DFT results

Q: What does r²SCAN give for Sc3ZrCu2 (space group P4/mmm) (-1.2% biaxial strain in the (001) plane)?
A: The calculated band-gap energy is 0.00 eV.

Task: estimate the PBEsol+D3(BJ) result for tetragonal BeAl₂Te₄ (space group #82) (remark: doubtful).
Answer: conduction-band effective mass 1.41 m0

Task: estimate the r2SCAN+D4 result for tetragonal CaMgS₂ (space group #123).
Answer: enthalpy of formation -2.04 eV per atom

Task: estimate the BEEF-vdW result for orthorhombic AlB₂N₃ (space group #44).
Answer: mean atomic volume 7.4 A^3/atom

Q: What does PET-OMat-S (machine-learned potential) give for trigonal SrMg₂N₂ (space group #164) (under uniaxial strain of +1.5% in the [11̄00] direction)?
A: The mean atomic volume is 14.8 A^3/atom.

Q: What does r2SCAN+SOC give for rhombohedral NaZnSeH (space group #166) (biaxially strained by +0.75% in the (112̄0) plane)?
A: The E_strain is 0.436 meV per atom and the avg. in-plane stress (+ = tension) is 0.505 GPa.

Q: What does HSE give for tetragonal KCl₂ (space group #139)?
A: The lowest optical phonon frequency at Γ (imaginary shown as negative) is 34.20 cm⁻¹.

Task: estimate the HSE result for cubic PdCu₄Sb (space group #216).
Answer: lowest optical phonon frequency at Γ (imaginary shown as negative) 36.17 cm⁻¹